DFT results

compound & method & dTS(N-H), breaking bond [Å] & imaginary frequency of the transition state (magnitude, rigid slab) [1/cm] & net Bader charge on the adsorbate in the activated complex [e] & ZPE(TS) − ZPE(reactant state) [eV] \\
\hline
surface reaction CHNH₂* → CHNH* + H* over η2-CuAl(001) (Al/Cu termination, b < c < a setting) & rev-vdW-DF2 & 1.29 & 1115 & -1.32 & -0.19 \\
NHNH(ads) → NHN(ads) + H(ads) on the Ir(100) surface & rev-vdW-DF2 & 1.45 & 1149 & -0.56 & -0.19 \\